Task: estimate the PBEsol result for LaCoNb2O7Cl (space group P4/mmm).
Answer: E_f -2.51 eV/atom

Task: estimate the BEEF-vdW result for SnIn3Au2Ag10 (space group Pmmm) (remark: doubtful: it includes the strain energy of another functional's geometry).
Answer: E_f -0.01 eV/atom

Q: What does SevenNet-l3i5 (machine-learned potential) give for Ag2Y3La (space group P4/mmm)?
A: The E_f is -0.22 eV/atom.

Task: estimate the PET-OMat-S (machine-learned potential) result for PdCo2IrSi4 (space group Pmmm).
Answer: E_f -0.26 eV/atom